* gas-phase dissociative electron attachment e⁻ + ScCl3(SMe2) → ScCl3⁻ + Me2S: PBE0-D3(BJ)//ωB97X-D3(BJ) (remark: not checked against measurements) thermodynamic threshold (T = 0 K) -0.48 eV
* baddeleyite-type HfO2, Zr(Hf)-C(O) pair, charge -2, on the O site with 4 Hf at 2.14 to 2.25 Å, atom: C with 1 Zr at 2.10 Å, 3 Hf at 2.10 to 2.16 Å and 3 O at 2.64 to 2.73 Å, part of the defect: PBEsol ΔSCF on r²SCAN geometries (remark: such values missed their lab check) C 1s core-level binding energy shift relative to interstitial C in charge state +4 -11.59 eV
* adlayer of MoCp on Si-terminated Mo3Si(110), 1.35 nm² surface supercell: rev-vdW-DF2 (remark: a forced packing, past saturation) work function at an adsorbate density of 5.2 nm⁻² 4.26 eV, mean Bader charge per adsorbate at 5.2 per nm² 0.09 e
* gaseous MnF2, name: manganese difluoride: ωB97X-D3(BJ) ZPE 0.096 eV
* 4H-SiC, N(C)-F(C) pair, 4H polytype, charge +1, spin 1/2, on the hexagonal site of C and the quasi-cubic site of C, about C1 symmetry, nucleus: F with 1 Si at 1.61 Å, part of the defect, 2.24 Å from the atom with the most spin: DFT-HSE06 (remark: this charge is never the stable one) net spin within the atom's Voronoi cell 0.053 electrons, PAW-sphere s spin population of the atom 0.002 electrons, Np↑ − Np↓ in the atom's PAW sphere 0.017 electrons
* wurtzite AlN containing 4.17 at.% dysprosium relative to total cations, zero stress, single Al46Dy2N48 SQS, monodomain state: DFT-PBEsol (remark: not checked against measurements) piezoelectric stress coefficient e33 1.64 C/m², piezoelectric stress coefficient e31 -0.65 C/m², piezoelectric stress coefficient e15 -0.36 C/m², effective thin-film piezoelectric coefficient e31,f -1.20 C/m²
* NH2- and H-covered AlN(10-10), each outermost Al bearing one NH2 and each outermost N one H, reaction N-H* + AlMe2(OiPr) → N-AlMe(OiPr)* + CH4 (first ligand exchange), surface cell area 0.93 nm²: r²SCAN+rVV10 (remark: not checked against measurements; other bonds change too) E_rxn (separated products vs. separated reactants) -2.47 eV, reaction energy excluding product desorption (separated reactants to adsorbed products) -2.69 eV, energy cost of desorbing the gaseous product from the surface 0.22 eV
* H atom adsorbed on Mo(110) at a CH2CHCHCH2 precoverage of 1.8 nm⁻², 1.12 nm² surface supercell: RPBE//rev-vdW-DF2 (remark: the same calculation in rev-vdW-DF2 missed its lab check on clean surfaces) formation energy referenced to gas-phase H2 -0.62 eV, E_ads − E_ads(clean surface), positive if weaker -0.04 eV
* glassy MgAl2O4, reaction Mg-O + H2O → Mg-OH + H-O of one molecule with one Mg-O bond, one scissile bond of 2.27 Å picked for a low-energy TS, attacked Mg centre bearing 5 O, departing O bearing 2 Al and 2 Mg at 86°, 89° and 127° to the scissile bond: PBE0-D3(BJ) on r²SCAN+rVV10 geometries (remark: barely checked against measurements; a learned potential made the glass; other bonds change too; probably about 0.2 eV too low, to judge by coupled cluster on molecules; the search is unsure in glasses with a metal) relative TS energy ΔETS (w.r.t. the gas-phase reactant and guest-free glass) -0.17 eV
* gas-phase reaction RhCl(CO)2 + H2 → RhH(CO)2 + HCl: CCSD(T)//PBE0-D3(BJ) (remark: not checked against measurements; the saddle lies below the separated products; a lower saddle may have been missed; oxidative addition wasn't searched) one-step activation enthalpy at 298 K relative to the separated reactants 28.8 kJ mol⁻¹
* AlMe3 adsorbed on the bare nickel (111) surface, non-dissociative adsorption, θ = 1.20 nm⁻²: r²SCAN+rVV10 (remark: this method missed its lab check; counts from the monomer, though the vapour can be largely dimers; at best metastable, as a reacted form is lower in r2SCAN+rVV10) adsorption energy (negative if bound) -1.70 eV
* an isolated pair of neutral F and Ir atoms, lowest electronic state found, relative to the separate atoms: scalar-relativistic CCSD(T) (remark: not checked against measurements; lacks spin-orbit coupling, which matters here) interaction potential at an internuclear distance of 0.8 Å 175.0 eV, interaction potential at an internuclear distance of 0.9 Å 103.4 eV, interaction potential at an internuclear distance of 1 Å 60.95 eV, interaction potential at an internuclear distance of 1.1 Å 34.59 eV, interaction potential at an internuclear distance of 1.2 Å 18.19 eV, interaction potential at an internuclear distance of 1.3 Å 8.201 eV
* gas-phase dissociative electron attachment e⁻ + ZnEt(OMe) → ZnEt + OCH3⁻: r²SCAN-D4//ωB97X-D3(BJ) (remark: not checked against measurements) thermodynamic threshold (T = 0 K) 2.06 eV
* amorphous SiO2 surface with an OH density of 4.1 nm⁻², reaction Ru(chd)(CO)3 → Ru(chd)(CO)2* + CO (Ru(chd)(CO)3 = tricarbonyl(1,3-cyclohexadiene)ruthenium) at a full inhibitor layer of trimethoxy(propyl)silane (bound by Si(nPr)(OMe)3 + H* → SiC5H13O2* + CH4O; 2.8 per nm²), 10 Pa gas pressure, 1.45 nm² cell: transition-state theory on optB88-vdW//r²SCAN+rVV10 (remark: not checked against measurements; from a constrained structure, not a true saddle; one patch of a glass that a learned potential made; the final products' energy is unknown; the slab has a lower form; with estimated vibrations) lg(r_net / s⁻¹) per site, competing pathways excluded, T = 150 °C -41.9, lg(r_net / s⁻¹) per site, competing pathways excluded, T = 250 °C -33.9, lg(r_net / s⁻¹) per site, competing pathways excluded, T = 350 °C -28.5
* bare W(110), reaction HfCp2Me2 → Hf(C5H5)2Me* + Me* (HfCp2Me2 = bis(cyclopentadienyl)dimethylhafnium) at a full inhibitor layer of aniline (bound by aniline → C6H6N* + ½ H2; 2.0 per nm²), less one molecule per cell,, 1.48 nm² cell: rev-vdW-DF2//r²SCAN+rVV10 (remark: not checked against measurements) reaction energy from the separated reactants to the adsorbed products -0.93 eV
* intermediate in the aqueous cleavage of the Si-O bond of Si(CH3)(OH)2-OSiH3 (a cluster model of a low-k organosilicate) by water (helped by H2PO4⁻), 3 further explicit waters, etchant at 1 mol/L, associative path; at this point: adduct: B3LYP-D4/C-PCM Si–O distance to the leaving group 1.835 Å
* free-standing 1T-HfSe2 monolayer with Nb at the Hf site: r²SCAN+rVV10 (remark: depends on the cell's size; such values missed their lab check) charge-state transition level (-1/-2) referenced to the VBM 1.21 eV, charge-state transition level (-1/-2) under the CBM -0.26 eV, defect level ε(-1/-2) with respect to the vacuum level -4.69 eV
* Σ33 (225)[1-10] symmetric tilt grain boundary in diamond-cubic Si: DFT-HSE06 (remark: not checked against measurements) EGB 0.764 J/m^2
* Au_4 on α-Al2O3(0001) with 15.3 μ-OH per nm² (hydroxylated surface), most stable cluster geometry obtained, surface reaction not included: HSE06+D3(BJ)//r²SCAN+rVV10 (remark: the same calculation in r2SCAN+rVV10 missed its lab check) Eb/n relative to isolated adatoms (positive = attractive) 1.28 eV, binding energy per atom relative to free atoms (positive = bound) 2.06 eV, fragmentation energy into adsorbed clusters of 2 and 2 atoms 0.79 eV
* gas-phase dissociative ionization e⁻ + ScCl3(NHMe2) → ScCl2(NHMe2) + Cl⁺ + 2 e⁻: ωB97M-V//ωB97X-D3(BJ) (remark: not checked against measurements) thermodynamic threshold (T = 0 K) 18.31 eV
* regular Si-N bond near the interface of nitrided SiO2 on 4H-SiC(11-20), 0.8 Å into the 4H-SiC from interface 1, total charge 0, reaction: Si-N + H2 → Si-H + H-N: DFT-r2SCAN (remark: one path at one site in one model; not checked against measurements) energy of the initial state with respect to the neutral site plus free H2 0.21 eV, energy at the top of the minimum-energy path relative to the unreacted neutral site and isolated H2 2.28 eV, energy change from the isolated neutral site and gaseous H2 to the final state 1.36 eV
* gaseous Ag(CNMe)⁺, singlet, cation of: (methyl isocyanide)silver: ωB97X-D3(BJ) centre-to-ligand Ag–C distance 2.110 Å
* wet-etch reaction in which HCl in water breaks the Si-Si bond of silicon modeled as a Si(OH)3-SiH3 cluster, with 3 extra waters treated explicitly, 1 mol L⁻¹ preassembled etchant, via an associative path other than the lowest path identified: PBE0-D3(BJ)/SMD//B3LYP-D4 (remark: this method missed its lab check) Gibbs free energy of activation ΔG‡ at 25 °C for the greatest climb from the reactants or any previously reached minimum 125.0 kJ mol⁻¹
* layered hexagonal (held flat) GaN with Ca on 4.17% of the cation sites and Nb on 2.08% of the cation sites, stress-free, one quasi-random Ga45Ca2NbN48 cell: HSE06 on r²SCAN+rVV10 geometries (remark: this method missed its lab check) theoretical band gap (counting any defect levels) 2.62 eV